Computed values

At the PET-OMat-S (machine-learned potential) level, Pd6AlCd (space group P4/mmm) (remark: doubtful: the cell and its end members may not have kept one structure) shows a mixing energy relative to Pd3Cd and Pd3Al in the Pm-3m structure of 5.156 meV/atom.